DFT results

K2SiAs2 (space group Ibam), neutral H interstitial, 30-atom cell, from the pure elements by r2SCAN+D3(BJ) (remark: doubtful: it includes the strain energy of another functional's geometry) -> formation energy 1.42 eV
calcium yttrium tin nitride (CaY2SnN) (space group P4/mmm), neutral Ca-on-Y antisite defect (Ca_Y), relative to the pure elements, supercell of 30 atoms by DFT-PBEsol -> formation energy 0.16 eV